Crystal; Symmetry; System; Functional; G0W0 quasiparticle energy of the lowest unoccupied d level measured from EC (r2SCAN start) [eV]
hexagonal FeO4RbSi; P6_3; start: r²SCAN; spin-polarised G₀W₀@r²SCAN; 0.00
rhombohedral Ga2S5V2; R3m; start: r²SCAN; spin-polarised G₀W₀@r²SCAN; 1.26
Ni2Sn3O8; R-3m; start: r²SCAN; spin-polarised G₀W₀@r²SCAN; 0.70
KFeSiO4; P63; start: r²SCAN; spin-polarised G₀W₀@r²SCAN; 0.00